First-principles data

r2SCAN meta-GGA predicts that Sn5C (space group Pc, No. 7) has a calculated band gap Eg of 0.00 eV.
r2SCAN+U predicts that V2FeO5 (space group P-1, No. 2) has a calculated band gap Eg of 0.91 eV.
LAK predicts that K2CsP (space group Fm-3m, No. 225) has a calculated band gap Eg of 1.87 eV.
r2SCAN+D4 gives Bi2ZnTiO6 (space group Cm) a calculated band gap Eg of 1.65 eV.
HSE06 hybrid DFT gives GaFe3O6 (space group Pna21, No. 33) a calculated band gap Eg of 3.49 eV.
r2SCAN meta-GGA predicts that Ru3ReSi4 (space group R3, No. 146) has a calculated band gap Eg of 0.00 eV.
HSE06 hybrid DFT gives VO (space group Pbcm, No. 57) a calculated band gap Eg of 3.31 eV.
r2SCAN meta-GGA predicts that Ti3Ag2Ge3 (space group Cmcm) has a calculated band gap Eg of 0.00 eV.
HSE06 hybrid DFT gives AuLa3O6 (space group P21/c, No. 14) a calculated band gap Eg of 3.63 eV.
r2SCAN+rVV10 predicts that Cs3Cd2VS6 (space group C2/c) has a calculated band gap Eg of 1.22 eV.
r2SCAN+U predicts that Fe9Ti3O16 (space group C2) has a calculated band gap Eg of 0.90 eV.
r2SCAN+U predicts that Fe3H9S2O15 (space group P1, No. 1) has a calculated band gap Eg of 2.64 eV.